When bulk o-ZrO2 (space group Pca2_1) (stress-free) is calculated with PBEsol on r2SCAN+rVV10 geometries (remark: not checked against measurements), the optical permittivity normal to (001) is 5.43.